{"compound": "splitting of CCHCCHC* into co-products CCHC* and CHC* on the (0001) face of cobalt", "method": "r2SCAN+rVV10//rev-vdW-DF2", "remark": "the same calculation in rev-vdW-DF2 missed its lab check; its magnetic state may differ from rev-vdW-DF2's; the barrier may be too low, as DFT didn't follow the whole path", "transition-state energy relative to the adsorbed reactant [eV]": 1.17}
{"compound": "two-atom system of uncharged Ge and In in free space", "system": "lowest electronic state found, relative to the separate atoms", "method": "scalar-relativistic LDA", "remark": "not checked against measurements", "E_int at R = 0.8 Å [eV]": 453.6, "E_int at R = 0.9 Å [eV]": 280.7, "E_int at R = 1 Å [eV]": 172.4, "E_int at R = 1.1 Å [eV]": 106.4, "E_int at R = 1.2 Å [eV]": 66.46, "E_int at R = 1.3 Å [eV]": 41.88}
{"compound": "gas-phase dissociation SnH2(NMe3)⁻ (in loosely held pieces) → SnH2⁻ + NMe3", "method": "ωB97M-V//ωB97X-D3(BJ)", "remark": "not checked against measurements", "energy of dissociation at 0 K [eV]": 0.18}
{"compound": "Ge(100)-(2×1), with one H on each dimer atom", "system": "band of the rock of CH3 bonded to N (the 3rd highest in wavenumber of 3 such; 6 modes per cell) at the reacting site after the step Ge-H* + Hf(NMe2)4 → Ge-Hf(NMe2)3* + HNMe2, 1.3 nm² cell", "method": "rev-vdW-DF2", "remark": "not checked against measurements; the product may have lower forms", "IIR per cell (E ⊥ surface) [km/mol]": 1.5}
{"compound": "gas-phase oxidative-addition pathway from Pt(CH₃)₂ + SiH₄ to PtH(SiH₃)(CH₃)₂", "method": "ωB97M-V//ωB97X-D3(BJ)", "remark": "this method missed its lab check on transition metals' reaction enthalpies; a species has a lower, rearranged form; the bond is only partly broken in the product", "enthalpy of reaction at 298 K [kJ mol⁻¹]": -85.2, "reaction free energy ΔG at 100 °C and 1 bar [kJ mol⁻¹]": -36.7, "reaction free energy ΔG at 200 °C and 1 bar [kJ mol⁻¹]": -23.3, "reaction free energy ΔG at 300 °C and 1 bar [kJ mol⁻¹]": -10.0, "reaction free energy ΔG at 400 °C and 1 bar [kJ mol⁻¹]": 3.1}
{"compound": "4-layer stack of BN in Ab Bc Cb Ba stacking", "system": "sites lettered from the bottom, anions in capitals", "method": "HSE06-D3(BJ) on r2SCAN+rVV10 geometries", "remark": "not checked against measurements", "ΔV (top vacuum − bottom vacuum) [mV]": 227.5, "vertical 2D polarization (up is positive) [pC/m]": 2.014}
{"compound": "2×1-reconstructed Si(001) with rebonded SB steps, otherwise H-terminated", "system": "reaction SiH2Cl2(g) → SiH2Cl* + Cl* (dissociative adsorption) at the two atoms of the upper terrace's last dimer (bare Si and bare Si), 4.73 nm² cell", "method": "r2SCAN+rVV10", "remark": "this method missed its lab check on barriers", "barrier height referenced to the adsorbed state [eV]": 0.10, "apparent activation energy (TS relative to the separated reactants) [eV]": -0.20, "backward reaction barrier [eV]": 2.08, "effective energy barrier (largest climb from any state to any later state on the path) [eV]": 0.10}
{"compound": "corundum (Al₂O₃)", "system": "oxygen self-interstitial (Oᵢ), charge +2, spin 1, about C1 symmetry, nucleus: O with 1 O at 1.33 Å and 1 Al at 1.87 Å, part of the defect and with the most spin", "method": "HSE", "remark": "a lower, rearranged state exists; the ground state is unsure", "isotropic ¹⁷O hyperfine constant A_iso [MHz]": -58.8, "anisotropic part b of the ¹⁷O hyperfine interaction (A∥ = a_iso + 2b) [MHz]": -36.6, "CQ(¹⁷O) [MHz]": -12.3, "ηQ": 0.63, "spin-up minus spin-down electron count in the atom's Voronoi cell [electrons]": 0.694, "s contribution to the site's PAW-sphere spin magnetisation [electrons]": 0.018}